Computed values

DFT-r2SCAN run on amorphous InGaZnO4 (cooled at 3 K/ps), O atom (bonded to 2 In and 2 Zn; 3.77 Å from the defect) at interstitial H (charge -1; as a hydroxyl; nearest metals Ga at 2.2 Å, In at 2.5 Å, Zn at 2.6 Å, Ga at 2.7 Å and Ga at 2.8 Å) (remark: such values missed their lab check; a learned potential made the glass; it may ionize in a larger cell; metals trap two of the electrons, and in HSE06 such forms are almost never as stable as charge +1; includes a lasting rearrangement of the glass; the sign means little, as η is near 1) finished: ¹⁷O quadrupole coupling constant (C_Q) = -2.85 MHz, quadrupole asymmetry parameter η = 0.92
HSE06 on r2SCAN geometries run on amorphous 1:3:2 indium-gallium-zinc oxide, O atom (neighbours Zn at 1.98 Å (which has 4 O), Ga at 2.04 Å (5 O), In at 2.20 Å (5 O), Zn at 2.20 Å (5 O); 2.57 Å from the defect) at interstitial H (charge -1; as H on metal; nearest metals Zn at 1.8 Å, In at 1.8 Å, Ga at 2.6 Å, Zn at 2.9 Å and Zn at 3.0 Å) (remark: such values missed their lab check; a learned potential made the glass; usually not the lowest form at this charge) finished: ¹⁷O quadrupole coupling constant (C_Q) = -2.26 MHz, quadrupole asymmetry parameter η = 0.81
LAK on r2SCAN geometries run on amorphous Ga-Zn-O with Ga:Zn = 1:2, O atom (bonded to 1 Ga and 3 Zn; to 1 Ga and 2 Zn without the defect; 3.05 Å from the defect) at interstitial H (charge -1; as H on metal; nearest metals Zn at 1.6 Å, Zn at 1.7 Å, Zn at 2.9 Å, Ga at 3.0 Å and Zn at 3.2 Å) (remark: such values missed their lab check; a learned potential made the glass; usually not the lowest form at this charge) finished: ¹⁷O quadrupole coupling constant (C_Q) = 2.87 MHz
DFT-r2SCAN run on amorphous In-Ga-Zn oxide (In:Ga:Zn = 3:1:2), O atom (bonded to 3 In; 3.87 Å from the defect) at an O vacancy (charge +2; the missing O was bonded to 3 In and 1 Zn; nearest metals In at 2.4 Å, In at 2.4 Å, In at 2.4 Å, Zn at 2.9 Å and In at 3.2 Å) (remark: such values missed their lab check; a learned potential made the glass) finished: ¹⁷O quadrupole coupling constant (C_Q) = 4.02 MHz, quadrupole asymmetry parameter η = 0.86
DFT-r2SCAN run on amorphous 2:1:1 indium-gallium-zinc oxide, O atom (bonded to 1 In and 2 Ga; 3.47 Å from the defect) at an O vacancy holding one H (charge -1; as H on metal; the missing O was bonded to 1 In, 1 Ga and 1 Zn; nearest metals In at 2.2 Å, In at 2.6 Å, Ga at 3.3 Å, Zn at 3.6 Å and Ga at 3.8 Å) (remark: such values missed their lab check; a learned potential made the glass; it may ionize in a larger cell; metals trap two of the electrons, and in HSE06 such forms are almost never as stable as charge +1; includes a lasting rearrangement of the glass) finished: ¹⁷O quadrupole coupling constant (C_Q) = 5.95 MHz, quadrupole asymmetry parameter η = 0.59
r2SCAN with semicore states run on amorphous In-Ga-Zn oxide (In:Ga:Zn = 5:1:3), O atom (bonded to 1 In, 1 Ga and 2 Zn at 1.93 to 2.17 Å), defect-free, quenched sample 4 (remark: such values missed their lab check; a learned potential made the glass) finished: ¹⁷O quadrupole coupling constant (C_Q) = 2.09 MHz
DFT-r2SCAN run on amorphous 2:1:2 indium-gallium-zinc oxide, O atom (bonded to 2 In and 2 Zn; 3.56 Å from the defect) at interstitial H (charge -1; as a hydroxyl; nearest metals In at 2.6 Å, In at 2.6 Å, Zn at 2.7 Å, Zn at 2.8 Å and Zn at 3.0 Å) (remark: such values missed their lab check; a learned potential made the glass; it may ionize in a larger cell; metals trap two of the electrons, and in HSE06 such forms are almost never as stable as charge +1; includes a lasting rearrangement of the glass) finished: ¹⁷O quadrupole coupling constant (C_Q) = -3.48 MHz, quadrupole asymmetry parameter η = 0.69
DFT-r2SCAN run on amorphous Ga-Zn-O with Ga:Zn = 5:1, O atom (bonded to 3 Ga; 3.98 Å from the defect) at interstitial H (charge +1; as a hydroxyl; nearest metals Ga at 2.3 Å, Ga at 2.4 Å, Zn at 2.4 Å, Ga at 2.7 Å and Ga at 2.8 Å) (remark: such values missed their lab check; a learned potential made the glass) finished: ¹⁷O quadrupole coupling constant (C_Q) = 5.61 MHz, quadrupole asymmetry parameter η = 0.41
DFT-r2SCAN run on amorphous 5:1:6 indium-gallium-zinc oxide, O atom (bonded to 2 In and 1 Zn; to 2 In and 2 Zn without the defect; 3.73 Å from the defect) at interstitial H (charge +1; as a hydroxyl; nearest metals Zn at 2.5 Å, Zn at 2.6 Å, In at 2.7 Å, In at 3.0 Å and Zn at 3.3 Å) (remark: such values missed their lab check; a learned potential made the glass) finished: ¹⁷O quadrupole coupling constant (C_Q) = 4.36 MHz, quadrupole asymmetry parameter η = 0.85
LAK on r2SCAN geometries run on amorphous Ga-Zn-O with Ga:Zn = 2:1, O atom (bonded to 3 Ga; 2.97 Å from the defect) at interstitial H (charge -1; as H on metal; nearest metals Zn at 1.6 Å, Zn at 1.7 Å, Zn at 2.4 Å, Zn at 2.8 Å and Ga at 3.5 Å) (remark: such values missed their lab check; a learned potential made the glass; usually not the lowest form at this charge; includes a lasting rearrangement of the glass) finished: ¹⁷O quadrupole coupling constant (C_Q) = 4.65 MHz
LAK on r2SCAN geometries run on amorphous In2O3, O atom (bonded to 4 In; 3.03 Å from the defect) at an O vacancy holding one H (charge -1; as H on metal; the missing O was bonded to 3 In; nearest metals In at 2.1 Å, In at 2.4 Å, In at 2.5 Å, In at 3.2 Å and In at 3.6 Å) (remark: such values missed their lab check; a learned potential made the glass; it may ionize in a larger cell; metals trap two of the electrons, and in HSE06 such forms are almost never as stable as charge +1; includes a lasting rearrangement of the glass) finished: ¹⁷O quadrupole coupling constant (C_Q) = -2.73 MHz
DFT-r2SCAN run on amorphous In-Ga-Zn oxide (In:Ga:Zn = 1:1:4), O atom (bonded to 4 Zn at 1.93 to 2.04 Å), defect-free, quenched sample 4 (remark: such values missed their lab check; a learned potential made the glass; the sign means little, as η is near 1) finished: ¹⁷O quadrupole coupling constant (C_Q) = 2.06 MHz, quadrupole asymmetry parameter η = 0.91
DFT-r2SCAN run on amorphous 1:3:6 indium-gallium-zinc oxide, O atom (bonded to 2 Ga and 1 Zn; 2.73 Å from the defect) at an O vacancy holding one H (charge +1; as H on metal; the missing O was bonded to 2 Ga and 2 Zn; nearest metals Ga at 1.8 Å, Ga at 2.3 Å, Zn at 2.3 Å, Zn at 2.5 Å and Zn at 3.2 Å) (remark: such values missed their lab check; a learned potential made the glass) finished: ¹⁷O quadrupole coupling constant (C_Q) = 4.74 MHz, quadrupole asymmetry parameter η = 0.34
DFT-r2SCAN run on amorphous In-Zn oxide (In:Zn = 1:1), O atom (bonded to 1 In and 3 Zn; 2.87 Å from the defect) at interstitial H (charge -1; as H on metal; nearest metals Zn at 1.7 Å, In at 1.9 Å, Zn at 2.5 Å, Zn at 3.2 Å and In at 3.3 Å) (remark: such values missed their lab check; a learned potential made the glass; usually not the lowest form at this charge) finished: ¹⁷O quadrupole coupling constant (C_Q) = 2.72 MHz, quadrupole asymmetry parameter η = 0.53
DFT-r2SCAN run on amorphous In-Zn-O with In:Zn = 1:3, O atom (bonded to 2 In and 2 Zn at 1.97 to 2.21 Å), defect-free, quenched sample 2 (remark: such values missed their lab check; a learned potential made the glass; the sign means little, as η is near 1) finished: ¹⁷O quadrupole coupling constant (C_Q) = 2.55 MHz, quadrupole asymmetry parameter η = 0.93
HSE06 on r2SCAN geometries run on amorphous 1:1:2 indium-gallium-zinc oxide, O atom (bonded to 2 In, 1 Ga and 1 Zn; 3.72 Å from the defect) at interstitial H (charge -1; as a hydroxyl; nearest metals Ga at 2.3 Å, Zn at 2.4 Å, Zn at 2.5 Å, Ga at 2.6 Å and In at 2.8 Å) (remark: such values missed their lab check; a learned potential made the glass; metals trap two of the electrons, and in HSE06 such forms are almost never as stable as charge +1; includes a lasting rearrangement of the glass) finished: ¹⁷O quadrupole coupling constant (C_Q) = -2.87 MHz